DFT results

Q: What does DFT (PBE) give for Ga2AlP2As (space group P3m1)?
A: The calculated maximum bandgap in the neighbourhood of the Fermi energy is 1.507 eV and the calculated ε(lowest unoccupied) − ε(highest occupied) is 1.507 eV.

Q: What does HSE06@PBE give for Ge2SiN4 (space group Pm)?
A: The calculated maximum bandgap in the neighbourhood of the Fermi energy is 4.458 eV and the calculated ε(lowest unoccupied) − ε(highest occupied) is 4.458 eV.

Q: What does HSE06@PBE give for a neutral Ga-on-In antisite defect (next to 1 As and 3 P) in ordered In0.6Ga0.4P0.6As0.4 (space group Cm) (30-atom supercell)?
A: The calculated maximum bandgap in the neighbourhood of the Fermi energy is 0.755 eV and the calculated ε(lowest unoccupied) − ε(highest occupied) is 0.755 eV.

Q: What does PBE0@PBE give for ordered Hf0.5Zr0.5O2 (space group P21)?
A: The calculated maximum bandgap in the neighbourhood of the Fermi energy is 6.394 eV and the calculated ε(lowest unoccupied) − ε(highest occupied) is 6.394 eV.

Task: estimate the HSE06@PBE result for an atomically thin sheet of ordered W0.5Mo0.5S2 (biaxially strained in-plane by +1%).
Answer: calculated maximum bandgap in the neighbourhood of the Fermi energy 2.266 eV and calculated ε(lowest unoccupied) − ε(highest occupied) 2.266 eV

Task: estimate the HSE06 hybrid DFT result for a Cs dopant on a Ba site in ordered Ba0.5Ca0.5TiO3 (space group Amm2) (1 in every 4 substituted) (remark: doubtful: the run may have ended in a false, metastable or unconverged electronic or spin state).
Answer: calculated maximum bandgap in the neighbourhood of the Fermi energy 3.686 eV, total spin magnetic moment of the cell 0.003 μB and largest local spin magnetic moment μ_spin 0.000 μB

Q: What does r2SCAN meta-GGA give for a Ti dopant on a Ga site in ordered Sc0.5In0.25Ga0.25N (space group P21/m) (1 in every 4 substituted)?
A: The calculated maximum bandgap in the neighbourhood of the Fermi energy is 1.542 eV and the calculated ε(lowest unoccupied) − ε(highest occupied) is 0.000 eV.

Task: estimate the DFT-LDA result for a Sb dopant on a Sn site in SnSi2Ge3 (space group I-4m2) (1 in every 5 substituted).
Answer: calculated maximum bandgap in the neighbourhood of the Fermi energy 0.325 eV and calculated ε(lowest unoccupied) − ε(highest occupied) 0.000 eV